First-principles data

orthorhombic In5P3S2Br2 in Imm2; r²SCAN+rVV10; magnetization M 0.00 μ_B/atom